Task: estimate the r2SCAN result for orthorhombic Zr5TiZn6 (#65).
Answer: nearest neighbours (Ti–Zn) 2.76 Å and nearest neighbours (Zr–Zn) 2.81 Å

Task: estimate the r2SCAN result for rhombohedral Na8PbO6 (#148).
Answer: field gradient Vzz (Pb) 1.31 ×10²¹ V/m², field gradient's asymmetry (Pb) 0.00, field gradient Vzz (O) 7.94 ×10²¹ V/m², field gradient's asymmetry (O) 0.11, quadrupole coupling size (O) 4.91 MHz and highest NQR line (O) 1.47 MHz

Task: estimate the r2SCAN result for orthorhombic Pd5Pt (#65).
Answer: volume 15.0 Å³/atom

Q: What does r2SCAN give for tetragonal La2MgS4 (#122)?
A: The r2SCAN gap without the coupling is 2.52 eV.

Task: estimate the r²SCAN+rVV10 result for monoclinic K2Y2US6 (#12).
Answer: electron density of states mass 14 m_e, effective density of conduction states at 300 K 1.3e+21 per cm³, distance to the next conduction band of its spin 0.19 eV, hole density of states mass 23 m_e, effective density of valence states at 300 K 2.8e+21 per cm³ and distance to the next valence band of its spin 0.01 eV

Q: What does r2SCAN give for MnNbPdSe4 (Cm)?
A: The elastic constant (C46) is -6.9 GPa.

Task: estimate the r2SCAN result for Cu2MnSb (P4/mmm).
Answer: shear modulus 38.9 GPa, Young's modulus 103 GPa, Poisson ratio 0.32, density 8.31 g/cm³, hydrostatic bulk modulus 97.6 GPa and universal anisotropy index 0.02

Task: estimate the r2SCAN result for Sc2HfGa (P4/mmm).
Answer: electrons per atom (filled shells, Sc 3d) 1.8, band centre from the Fermi level (filled shells, Sc 3d) -1.43 eV, electrons per atom (filled shells, Hf 5d) 3.1, band centre from the Fermi level (filled shells, Hf 5d) -1.15 eV, electrons per atom (filled shells, Ga 4s) 1.3 and band centre from the Fermi level (filled shells, Ga 4s) -6.52 eV

Q: What does r²SCAN+rVV10 give for monoclinic CsAsS2 (#15)?
A: The nearest neighbours (As–S) is 2.24 Å and the nearest neighbours (Cs–S) is 3.49 Å.

Q: What does r2SCAN give for orthorhombic Pd5AgZn6 (#65)?
A: The states at the Fermi level is 0.24 per eV per atom.

Q: What does r2SCAN give for monoclinic ordered Sr0.5Ca0.5AgF3 (#14)?
A: The bulk over shear modulus is 3.66, the longitudinal sound speed is 4.19 km/s, the transverse sound speed is 1.87 km/s, the mean sound speed is 2.11 km/s, the Debye temperature is 250 K and the minimum lattice thermal conductivity is 0.70 W/(m K).

Task: estimate the r²SCAN+rVV10 result for tetragonal Cs2ZrI2Br4 (#139).
Answer: mean Bader charge (Cs) 0.85 e, mean Bader charge (Zr) 2.21 e, mean Bader charge (I) -0.61 e and mean Bader charge (Br) -0.67 e

Task: estimate the r²SCAN+rVV10 result for monoclinic ZnC2O4N4H6 (#7).
Answer: electron effective mass 1.50 m_e

Task: estimate the r2SCAN result for PbZnBP2O9 (P-1).
Answer: field gradient Vzz (Pb) 9.20 ×10²¹ V/m², field gradient's asymmetry (Pb) 0.57, field gradient Vzz (Zn) -3.01 ×10²¹ V/m², field gradient's asymmetry (Zn) 0.94, quadrupole coupling size (Zn) 8.88 MHz and highest NQR line (Zn) 2.37 MHz

Task: estimate the r²SCAN + spin-orbit coupling result for tetragonal KNa2NiO2 (#139).
Answer: orbital moments (spins along b, Ni) 0.040 μB and orbital moments (spins along a, Ni) 0.051 μB

Task: estimate the r2SCAN result for tetragonal Ba3Lu2O7 (#139).
Answer: permittivity at 633 nm (ε1) -0.73 and permittivity at 633 nm (ε2) 1.1